| formula | symmetry | theory | result |
|---|---|---|---|
| TaV2Ir | P42/mmc | DFT (r2SCAN) | interband imaginary permittivity ε″ at 3 eV 17; interband imaginary permittivity ε″ at 5 eV 11 |
| tetragonal Sr₄AlBi₄ | P4₂/nmc | r2SCAN+rVV10 | average QTAIM atomic volume of Sr 22.1 Å^3; average QTAIM atomic volume of Al 12.4 Å^3; average QTAIM atomic volume of Bi 56.8 Å^3 |
| tetragonal V₂Ir₉Pt | P4/mmm | DFT (r2SCAN) | mean Bader charge on vanadium atoms 1.41 e; mean Bader charge on iridium atoms -0.29 e; mean Bader charge on platinum atoms -0.17 e |
| trigonal LiBa₂CoH₆ | P3̄m1 | hybrid DFT (HSE06) | calculated band-gap energy 1.60 eV |